Computed values

When a neutral In vacancy in Rh2NiInC in P4/mmm (30-atom cell, from the pure elements) is calculated with r²SCAN+rVV10, the E$_f$ is 1.9 eV.